First-principles data

According to r2SCAN, the Rh(111)/Si-terminated 3C-SiC(111) coincidence interface containing Sn (one solute atom per 0.75 nm², matched at 4:3 surface cells, rotated by 30°, SiC strained by 0.7% and 0.7%) (remark: not checked against measurements; an idealized interface, with no sites tried inside the SiC; the conductor would break within itself first) has an E_seg^FS, solute from a bulk substitutional site in Rh to the Rh fracture surface (negative = binding) of -1.39 eV.